- thermal ALD of Ti5Si3 on Si/Ti-terminated Ti5Si3(0001) from Ti(CH3)2Cp2, then SiH2Cl2, doses: 10 Pa for 2 s then 100 Pa for 10 s, with 5 s purges: a mean-field microkinetic model on rev-vdW-DF2 (worse than guessing on published processes) (remark: this model missed its lab check; the model has no sink for the precursor's carbon, so any that stays limits growth; some by-products' volatility is assumed; etching, with solid C favoured; that may be false, as this functional puts deposition too far uphill; the amount may depend on the film's assumed reach) net Si growth per cycle (400 °C) -5.6 atoms/nm², net Ti growth per cycle (400 °C) -9.4 atoms/nm²